Calculated properties

| crystal | symmetry | system | method | remark | result |
|---|---|---|---|---|---|
| CoCrS2Br2 | - | nanosheet, biaxial in-plane strain ε = +1% | revPBE | - | largest local spin magnetic moment μ_spin 2.776 μB |
| Sr2SnRuO6 | #87 | - | HSE06 | - | largest local spin magnetic moment μ_spin 1.558 μB |
| HfMo2TiO8 | #10 | +0.5% uniaxial deformation along [001] | HSE06 | - | largest local spin magnetic moment μ_spin 1.071 μB |
| Sr5Cr2VO10 | I4mm | - | PBE+U | - | largest local spin magnetic moment μ_spin 2.820 μB |
| L12 Fe3Ni | Pm-3m | - | PBEsol | doubtful | largest local spin magnetic moment μ_spin 2.296 μB; isotropic Poisson ratio (VRH) 0.169 |
| AgFeF4 | #65 | -1.5% uniaxial deformation along [100] | PBE+U | - | largest local spin magnetic moment μ_spin 4.276 μB; strain energy Es 1.013 meV/atom; stress along the uniaxial loading direction (positive for tension) -1.533 GPa |
| V6Ni16Ge7 | #225 | - | PBE | - | largest local spin magnetic moment μ_spin 1.170 μB |
| MnGeS2 | #12 | -0.5% equibiaxial strain in (001) | PBE | - | largest local spin magnetic moment μ_spin 4.190 μB; strain energy Es 0.395 meV/atom; mean biaxial stress (tension positive) -0.574 GPa |
| KNaNiF4 | #42 | -1% equibiaxial strain in (110) | PBE | - | largest local spin magnetic moment μ_spin 1.582 μB; strain energy Es 1.041 meV/atom; mean biaxial stress (tension positive) -0.843 GPa |
| Pb3Cr2O6 | #167 | - | PBE+U | - | largest local spin magnetic moment μ_spin 2.920 μB |
| Sc5FeSb9 | #85 | - | PBE | - | largest local spin magnetic moment μ_spin 2.130 μB |
| VI2 | P-3m1 | - | PBEsol | - | largest local spin magnetic moment μ_spin 2.491 μB |
| Mn2SSe | #21 | +2.25% [001]/[100] shear strain | RPBE | - | largest local spin magnetic moment μ_spin 4.210 μB |
| Sr2FeO3F | P4/nmm | +1% biaxial strain in the (001) plane, other dimensions held | HSE06 | - | largest local spin magnetic moment μ_spin 4.172 μB |
| SrPbCrNbO6 | F-43m | - | r2SCAN | - | largest local spin magnetic moment μ_spin 2.765 μB |
| Co2Nb2O7 | #15 | - | PBE+U | - | largest local spin magnetic moment μ_spin 2.680 μB |